Calculated properties

According to DFT-HSE06, GaAl5AsP5 (R3) (remark: doubtful: it includes the strain energy of another functional's geometry) has an energy of mixing from Ga6AsP5 and Al6AsP5 in the R3 structure of 2.898 meV/atom.